Be3 Se2 Te1 (Cc, monoclinic)
functional: r2SCAN+rVV10
formation energy: -0.76 eV per atom

Bi1 N7 Y7 (P4/mmm, tetragonal)
functional: r2SCAN
formation energy: -1.75 eV per atom

Cs2CaGeTe2Se2 (Fmm2)
functional: HSE06+D3
calculated least direct gap: 2.06 eV
calculated band gap with spin-orbit coupling: 1.87 eV
density: 4.79 g/cm³
energy above competing phases: 90 meV/atom

As3 Cs1 Ir2 Ru1(001) slab (C2, monoclinic)
functional: r2SCAN
surface energy: 0.23 J/m²

N9 Re2 Sr1 W4 (Amm2, orthorhombic)
functional: r2SCAN
bulk modulus: 188 GPa

B1 Nb1 W2 (Cmcm, orthorhombic)
functional: r2SCAN
density: 14.33 g/cm³
cohesive energy: 7.55 eV/atom
states at Fermi level: 0.273 per eV per atom

N1 Sb3 Th1 (P21/m, monoclinic)
functional: r2SCAN+rVV10
shear modulus: 29 GPa
Young's modulus: 73 GPa

Al1 As1 O6 Si1 (P42nm, tetragonal)
functional: r2SCAN
density: 4.90 g/cm³
energy above competing phases: 62 meV/atom
cohesive energy: 5.53 eV/atom

Al4 Ni13 Pd2 Ta1 (P42/m, tetragonal)
functional: r2SCAN
largest atomic moment: 0.34 μB
magnetisation: 0.12 T
size of the spin polarisation at Fermi level: 74 %
lead of parallel spins over the best other order: 7 meV per magnetic atom

As3 Mn5(031) slab (Imm2, orthorhombic)
functional: r2SCAN
surface energy: 0.63 J/m²

Cu1 Ni2 (Pmmn, orthorhombic)
functional: r2SCAN
remark: the magnetic order is undecided
net magnetic moment: 0.00 μB per atom

Si1 W1 Zr1 (Pnma, orthorhombic)
functional: r2SCAN
shear modulus: 115 GPa
Young's modulus: 288 GPa